compound; symmetry; case; method; result
Li2Zn3; P-3m1, trigonal; -; DFT (PBEsol); softest optical mode frequency at q = 0 (negative if unstable) 17.50 cm^-1
SrYAgSe3; Cmcm, orthorhombic; -; r2SCAN meta-GGA; softest optical mode frequency at q = 0 (negative if unstable) 40.82 cm^-1
Li2HfCl6; R-3; -3% uniaxial strain along [11-20]; PET-OMat-S+D3(BJ) (machine-learned potential); softest optical mode frequency at q = 0 (negative if unstable) 88.33 cm^-1
CdSnSe; P3m1, trigonal; -; HISS; softest optical mode frequency at q = 0 (negative if unstable) 47.13 cm^-1
Mg2PtZn3; R-3m, rhombohedral; -; r2SCAN meta-GGA; softest optical mode frequency at q = 0 (negative if unstable) 75.85 cm^-1
HfIrCu; Cmcm, orthorhombic; biaxially strained by +0.8% in the (010) plane; HSE06 hybrid DFT; softest optical mode frequency at q = 0 (negative if unstable) 81.51 cm^-1
2H-tantalum(IV) sulfide; -; +3% [1-100] uniaxial strain, lateral dimensions fixed; HSE06+D3(BJ); softest optical mode frequency at q = 0 (negative if unstable) 32.79 cm^-1
CsNaSeF6; P312; -; r2SCAN meta-GGA; "softest optical mode frequency at q = 0 (negative if unstable) 43.33 cm^-1; average ε∞ 2.081; direction-averaged n(0) 1.443; linear birefringence (e-ray index minus o-ray index) -0.004"